First-principles data

1. Cu₄Pr₃Ba (P6̄m2): r²SCAN+rVV10 shear modulus 14 GPa, Young's modulus 36 GPa
2. RaSiO3 (P-1): r²SCAN shear modulus 27 GPa, Young's modulus 72 GPa
3. PoS₂ (R3̄m): r²SCAN+D4 shear modulus 16 GPa, Young's modulus 41 GPa
4. Cu₃TeSe₂ (Imm2): PBEsol shear modulus 18 GPa, Young's modulus 50 GPa
5. VCrGaO₄Cl (C2/m): r²SCAN+U shear modulus 50 GPa, Young's modulus 127 GPa
6. Ta₅As₄ (I4/m): r²SCAN+rVV10 shear modulus 82 GPa, Young's modulus 206 GPa
7. ScIr3H (Pm-3m): r²SCAN shear modulus 147 GPa, Young's modulus 371 GPa
8. TiNb2Sb (P42/mmc): r²SCAN+rVV10 shear modulus 46 GPa, Young's modulus 127 GPa
9. VO2F (Cc): r²SCAN shear modulus 42.5 GPa, Young's modulus 88.2 GPa
10. SnZn₂GeP₄ (I4̄): r²SCAN+rVV10 shear modulus 49 GPa, Young's modulus 121 GPa
11. alpha-palladium chloride: r²SCAN shear modulus 7 GPa, Young's modulus 18 GPa
12. MgKBr₃ (R3̄): r²SCAN+rVV10 shear modulus 9 GPa, Young's modulus 23 GPa